bare Ru(0001) versus methylated amorphous SiO2 (a model of SiOCH), with 2.8 Si-CH3 and 1.4 OH per nm², initial uptake of (1-ethyl-1,4-cyclohexadiene)(ethylbenzene)ruthenium after the inhibitor (dimethylamino)trimethylsilane (100 Pa; a layer with a one-molecule gap in each cell wherever it stays, which leaves SiOCH with none), partial pressure of the precursor: 10 Pa
functional: transition-state theory on r2SCAN+rVV10 (no better than guessing on published processes)
remark: this method missed its lab check on sticking probabilities; first steps on ideal surfaces, not a film's selectivity; one patch of a glass that a learned potential made; the limits are for a further step that takes 1 s or no time; the slab may have a lower form; this approach missed its lab check on selectivity; uptake on Ru(0001) may be too high; uptake on SiOCH may be too low
lower bound on the base-10 logarithm of the uptake rate on Ru(0001) relative to SiOCH at 150 °C: 11.9
lower bound on the base-10 logarithm of the uptake rate on Ru(0001) relative to SiOCH at 250 °C: 10.9
lower bound on the base-10 logarithm of the uptake rate on Ru(0001) relative to SiOCH at 350 °C: 5.9
log10(uptake rate on Ru(0001) / uptake rate on SiOCH) at 150 °C, upper limit: 14.0
log10(uptake rate on Ru(0001) / uptake rate on SiOCH) at 250 °C, upper limit: 15.0
log10(uptake rate on Ru(0001) / uptake rate on SiOCH) at 350 °C, upper limit: 14.9